Compound  Case  Functional  Remark  Result
MgZnO2 (Pmc21) with Mo replacing 12.5% of the Mg atoms, i.e. 2.6×10²¹ Mo atoms per cm³  ordered alloy, periodic array of neutral dopants, at the undoped r2SCAN lattice, site symmetry 1, no spin-orbit coupling  LAK on r²SCAN geometries  not checked against measurements; the host is distorted throughout the cell; another form is close in energy, and other methods may prefer it; the conduction band edge is ill-defined  dopant-induced energy shift of the lowest level arising from conduction-band-edge splitting in the majority-spin channel -1.248 eV; spectral weight carried by the lowest component of the split majority-spin conduction band edge 9 %; energy shift upon doping of the second-lowest majority-spin level of the split conduction band minimum -1.196 eV; spectral weight of level 2 (second-lowest in energy) of the split conduction band edge, majority spin 28 %; shift on doping of the third-lowest level of the split conduction band edge (majority spin) -0.810 eV; spectral weight of level 3 (third-lowest in energy) of the split conduction band edge, majority spin 8 %
SrTiO3 in the cubic Pm-3m structure with 12.5% of the Ti atoms replaced by Zr (2.1×10²¹ cm⁻³)  periodically repeated neutral dopants, lattice constants fixed at the undoped r2SCAN values, no SOC  TASK on r²SCAN geometries  not checked against measurements; forms that distort the whole host were lower  change in energy on doping of the lowest level arising from the conduction band edge splitting 0.062 eV; spectral weight of the lowest sublevel of the split CBM 70 %; shift of the second-lowest split CBM level upon doping 0.433 eV; spectral weight of the second-lowest sublevel of the split CBM 27 %